First-principles data

crystal, system, functional, remark, result
amorphous In-Ga oxide (In:Ga = 1:2), "O atom (bonded to 2 In and 1 Ga; 2.49 Å from the defect) at an O vacancy (charge +2; the missing O was bonded to 3 In and 1 Ga; nearest metals Ga at 2.3 Å, In at 2.3 Å, In at 2.4 Å, In at 2.7 Å and Ga at 2.9 Å)", LAK on r2SCAN geometries, such values missed their lab check; a learned potential made the glass, C_Q (e²qQ/h) of ¹⁷O 5.84 MHz
amorphous In-Ga-Zn oxide (In:Ga:Zn = 2:3:1), "O atom (bonded to 1 In and 2 Ga; to 1 In and 3 Ga without the defect; 2.36 Å from the defect) at an O vacancy (charge +2; the missing O was bonded to 1 In, 1 Ga and 1 Zn; nearest metals Zn at 2.3 Å, In at 2.4 Å, Ga at 2.6 Å, In at 3.0 Å and In at 3.2 Å)", r²SCAN, such values missed their lab check; a learned potential made the glass; includes a lasting rearrangement of the glass, C_Q (e²qQ/h) of ¹⁷O 5.82 MHz; asymmetry parameter η of the electric field gradient tensor 0.28
amorphous indium gallium zinc oxide with an atomic ratio of In:Ga:Zn = 3:1:2, "O atom (bonded to 3 In and 1 Zn; 3.32 Å from the defect) at interstitial H (charge -1; as H on metal; nearest metals Zn at 1.6 Å, Zn at 1.8 Å, Zn at 3.0 Å, Zn at 3.6 Å and Ga at 3.7 Å)", r²SCAN, such values missed their lab check; a learned potential made the glass; usually not the lowest form at this charge; includes a lasting rearrangement of the glass, C_Q (e²qQ/h) of ¹⁷O 2.35 MHz; asymmetry parameter η of the electric field gradient tensor 0.29
amorphous GaZnO_x (Ga/Zn = 5/1), "O atom (bonded to 3 Ga; 2.18 Å from the defect) at an O vacancy holding one H (charge +1; as H on metal; the missing O was bonded to 3 Ga; nearest metals Ga at 1.6 Å, Ga at 1.9 Å, Ga at 2.3 Å, Ga at 3.2 Å and Ga at 3.6 Å)", HSE06 on r2SCAN geometries, such values missed their lab check; a learned potential made the glass; includes a lasting rearrangement of the glass, C_Q (e²qQ/h) of ¹⁷O 5.61 MHz
amorphous indium gallium zinc oxide with an atomic ratio of In:Ga:Zn = 1:3:2, "O atom (bonded to 1 Ga and 3 Zn; 2.90 Å from the defect) at an O vacancy holding one H (charge +1; as H on metal; the missing O was bonded to 2 Ga and 2 Zn; nearest metals Zn at 1.7 Å, Ga at 1.9 Å, Ga at 2.3 Å, Zn at 2.4 Å and Ga at 3.4 Å)", r²SCAN, such values missed their lab check; a learned potential made the glass, C_Q (e²qQ/h) of ¹⁷O 2.91 MHz; asymmetry parameter η of the electric field gradient tensor 0.65
amorphous indium gallium zinc oxide with an atomic ratio of In:Ga:Zn = 1:3:6, "O atom (bonded to 1 Ga and 3 Zn; 3.45 Å from the defect) at interstitial H (charge -1; as H on metal; nearest metals Zn at 1.7 Å, Ga at 1.7 Å, Zn at 2.5 Å, Zn at 2.9 Å and Zn at 3.1 Å)", HSE06 on r2SCAN geometries, such values missed their lab check; a learned potential made the glass; usually not the lowest form at this charge, C_Q (e²qQ/h) of ¹⁷O 2.77 MHz
amorphous In-Ga oxide (In:Ga = 1:1), "O atom (bonded to 2 In and 1 Ga; 3.28 Å from the defect) at an O vacancy holding one H (charge +1; as H on metal; the missing O was bonded to 1 In and 2 Ga; nearest metals Ga at 1.9 Å, In at 2.2 Å, Ga at 2.4 Å, Ga at 2.9 Å and Ga at 3.5 Å)", LAK on r2SCAN geometries, such values missed their lab check; a learned potential made the glass, C_Q (e²qQ/h) of ¹⁷O 4.06 MHz
amorphous GaZnO_x (Ga/Zn = 1/1), "O atom (bonded to 2 Ga and 2 Zn at 1.86 to 2.22 Å), defect-free, quenched sample 7", r²SCAN, such values missed their lab check; a learned potential made the glass, C_Q (e²qQ/h) of ¹⁷O -2.97 MHz; asymmetry parameter η of the electric field gradient tensor 0.75
amorphous indium gallium zinc oxide with an atomic ratio of In:Ga:Zn = 3:1:1, "O atom (bonded to 3 In and 1 Ga; 3.33 Å from the defect) at an O vacancy with one H 4.0 Å away (charge -1; as H on metal; the missing O was bonded to 2 In and 2 Zn; the metals nearest to the vacant site are Ga at 1.6 Å, In at 1.6 Å, Zn at 2.1 Å, Ga at 3.2 Å and Zn at 3.4 Å)", LAK on r2SCAN geometries, "such values missed their lab check; a learned potential made the glass; it may ionize in a larger cell; metals trap two of the electrons, and in HSE06 such forms are almost never as stable as charge +1", C_Q (e²qQ/h) of ¹⁷O -2.68 MHz
amorphous Ga2O3 (a-Ga2O3), "O atom (bonded to 4 Ga; 3.76 Å from the defect) at interstitial H (charge +1; as a hydroxyl; nearest metals Ga at 2.4 Å, Ga at 2.4 Å, Ga at 2.6 Å, Ga at 2.7 Å and Ga at 3.4 Å)", HSE06 on r2SCAN geometries, "such values missed their lab check; a learned potential made the glass; the sign means little, as η is near 1", C_Q (e²qQ/h) of ¹⁷O -2.68 MHz
amorphous InZnO_x (In/Zn = 1/2), "O atom (bonded to 2 In and 1 Zn at 1.95 to 2.10 Å), defect-free, quenched sample 7", r²SCAN, such values missed their lab check; a learned potential made the glass, C_Q (e²qQ/h) of ¹⁷O 4.86 MHz; asymmetry parameter η of the electric field gradient tensor 0.75
amorphous InGaO_x (In/Ga = 1/5), "O atom (bonded to 3 Ga; 2.37 Å from the defect) at an O vacancy with one H 4.1 Å away (charge +1; as H on metal; the missing O was bonded to 3 Ga; the metals nearest to the vacant site are Ga at 2.2 Å, Ga at 2.6 Å, Ga at 2.9 Å, Ga at 3.1 Å and Ga at 3.1 Å)", LAK on r2SCAN geometries, such values missed their lab check; a learned potential made the glass, C_Q (e²qQ/h) of ¹⁷O 4.70 MHz
amorphous indium gallium zinc oxide with an atomic ratio of In:Ga:Zn = 2:1:1, "O atom (bonded to 2 In, 1 Ga and 1 Zn; 2.60 Å from the defect) at an O vacancy (charge +2; the missing O was bonded to 3 In and 1 Ga; nearest metals In at 2.2 Å, In at 2.3 Å, Ga at 2.4 Å, In at 2.5 Å and In at 3.3 Å)", LAK on r2SCAN geometries, such values missed their lab check; a learned potential made the glass, C_Q (e²qQ/h) of ¹⁷O -3.23 MHz
amorphous In-Zn oxide (In:Zn = 5:1), "O atom (bonded to 2 In and 2 Zn; 3.51 Å from the defect) at interstitial H (charge -1; as H on metal; nearest metals Zn at 1.8 Å, In at 2.0 Å, In at 3.3 Å, In at 3.3 Å and In at 3.4 Å)", LAK on r2SCAN geometries, such values missed their lab check; a learned potential made the glass; usually not the lowest form at this charge, C_Q (e²qQ/h) of ¹⁷O 3.75 MHz
amorphous GaZnO_x (Ga/Zn = 1/5), "O atom (bonded to 4 Zn at 1.93 to 2.01 Å), defect-free, quenched sample 3", r²SCAN, such values missed their lab check; a learned potential made the glass, C_Q (e²qQ/h) of ¹⁷O 2.65 MHz; asymmetry parameter η of the electric field gradient tensor 0.60
amorphous In-Ga-Zn oxide (In:Ga:Zn = 1:1:2), "O atom (bonded to 1 In, 1 Ga and 2 Zn; 2.74 Å from the defect) at an O vacancy holding two H (charge 0; as two H on metals; the missing O was bonded to 2 In and 2 Zn; nearest metals Zn at 1.8 Å, In at 2.2 Å, In at 2.4 Å, Zn at 2.6 Å and Ga at 3.3 Å)", LAK on r2SCAN geometries, such values missed their lab check; a learned potential made the glass, C_Q (e²qQ/h) of ¹⁷O -1.31 MHz